Simulation summary

Formula  Space group  Case  lab value  Functional  Remark  Result
tetragonal hafnium vanadium oxide (HfVO4)  No. 109  (110)-oriented surface, slab thickness = 9.5 Å  -  PBE  -  average nearest-neighbor distance 1.887 angstrom; film thickness (nucleus to nucleus) 9.042 angstrom; shortest interatomic distance 1.730 angstrom
ferroelectric orthorhombic zirconium oxide  -  (100)-oriented surface, slab thickness = 5.3 Å  ZrO2 (monoclinic, P21/c): mean surface energy = 3.4 J/m² (surface enthalpy, anhydrous surface, averaged over facets, calorimetry on nanoparticles)  LDA  doubtful: it includes the strain energy of another functional's geometry  E_surf 1.58 J/m2
Co2Ni  P-3m1  (0001) surface, 6.0 Å film  -  PBEsol  -  E_surf 2.68 J/m2
monoclinic SnGe4SiN8  No. 12  neutral Si-on-Ge antisite (4-fold site), 28-atom supercell, elemental reference states  -  PBE  -  E_f -1.51 eV
cubic TiW intermetallic  No. 221  -  -  PBEsol  -  V/N 15.5 Å^3/atom
InGa3S4  -  sheet  -  PBEsol  -  largest normal-mode wavenumber at the simulation cell's Brillouin-zone center 355.5 cm-1; mixing energy relative to isostructural GaS and InS sheets 18.02 meV/atom
TaNb3N4  Imm2  (100) surface, 7.4 Å film  -  r2SCAN  -  density of states within about 0.2 eV of the Fermi energy 0.366 states/eV per atom
TaMoSe4  C2/m  sheet, 1 layer  -  r2SCAN  doubtful: it includes the strain energy of another functional's geometry  E_form -0.80 eV/atom
monoclinic tungsten molybdenum telluride (WMoTe4)  No. 12  nanosheet, thickness of 3 layers  -  PBE+D3(BJ)  -  average nearest-neighbor distance 2.720 angstrom; thickness excluding van der Waals radii 17.38 angstrom; average interlayer distance d 6.864 angstrom
monoclinic scandium aluminum nitride (ScAlN2)  No. 8  Sr at the Sc position (site 2 of 3), x_Sr = 16.7%  -  PBEsol  -  total spin magnetic moment of the cell 1 Bohr magnetons; highest spin magnetic moment among all atomic sites 0.277 Bohr magnetons
trigonal magnesium zinc telluride (MgZn2Te3)  No. 156  (11-20)-oriented surface, slab thickness = 4.4 Å  -  PET-MAD-S 1.6 (machine-learned potential)  -  E_surf 0.29 J/m2
monoclinic SnPt3S2Se6  No. 10  nanosheet, 1L  -  PBE+D3(BJ)  -  electron affinity χ 4.51 eV
MgSO4  Cmcm  neutral Mg-on-S antisite, 36-atom cell  -  PBEsol  doubtful: two programs disagree under PBEsol  highest spin magnetic moment among all atomic sites 0.821 Bohr magnetons
tetragonal Mg2SnSiN4  No. 82  neutral vacant Mg site (site 2 of 2), periodic cell with 40 atoms  -  PBEsol  -  total spin magnetic moment of the cell 2 Bohr magnetons; highest spin magnetic moment among all atomic sites 0.241 Bohr magnetons
monoclinic AlB3N3P  No. 8  (010)-oriented surface, slab thickness = 4.2 Å  -  HSE06@PBE  -  E_vac − E_VBM 5.87 eV
rhombohedral GeCrTe3  No. 148  nanosheet, 1L  -  LDA  -  E_vac − E_VBM 5.16 eV